Calculated properties

According to DFT-PBE, In7IrSiO8 (space group F-43m) has a mass per unit volume of 7.14 g cm⁻³, a decomposition energy (negative if stable) of -37 meV atom⁻¹ and a cohesive energy of the solid of 4.60 eV/atom. At the DFT-PBE level, HfTiSi (space group P6̄2m) shows a volume of 17 Å³/atom. At the r2SCAN+U level, TaMoO4 (space group I41md) shows a mass per unit volume of 7.85 g cm⁻³ and a decomposition energy (negative if stable) of -47 meV atom⁻¹. According to DFT-PBE, Be₄TiN₄ (space group P6₃mc) has a ΔE_f of -1.1 eV/atom. At the DFT (r2SCAN) level, NaCu4Te3 (space group P-6m2) shows a mass per unit volume of 6.20 g cm⁻³, a decomposition energy (negative if stable) of 18 meV atom⁻¹, a cohesive energy of the solid of 3.20 eV/atom and a N(E_F) of 0.41 per eV per atom. According to r2SCANh, Na₈Li₃Au₅O₈ (space group Amm2) has a ΔE_f of -1.2 eV/atom. At the DFT-PBE level, Ni₂Mn₅O₁₂ (space group P1̄) shows a ferromagnetic stabilization energy relative to the lowest competing magnetic order of -117 meV per magnetic atom. At the DFT (r2SCAN) level, HgPdS₂ (space group P2₁/c) shows a computed band gap of 0.9 eV.